La-Pt-Bi compound La5Pt2Bi (I4/mcm); r2SCAN; electrons per atom (filled shells, La 5d): 2.1; band centre from the Fermi level (filled shells, La 5d): -1.98 eV; electrons per atom (filled shells, La 4f): 0.2; band centre from the Fermi level (filled shells, La 4f): -1.89 eV; electrons per atom (filled shells, Pt 5d): 8.8; band centre from the Fermi level (filled shells, Pt 5d): -3.58 eV